DFT results

When AlMe2(OiPr) adsorbed on bare monoclinic HfO2(-111) (adsorbed without dissociation, 0.76/nm²) is calculated with r2SCAN+rVV10, the d<sub>min</sub>(C_ads-Hf_surf) is 2.83 Å, the d<sub>min</sub>(O_ads-Hf_surf) is 2.18 Å, the d<sub>min</sub>(Al_ads-O_surf) is 1.77 Å, the largest change in Al–O bond distance upon adsorption is 0.156 Å, the largest change in Al–C bond distance upon adsorption is 0.084 Å and the largest change in C–O bond distance upon adsorption is 0.031 Å.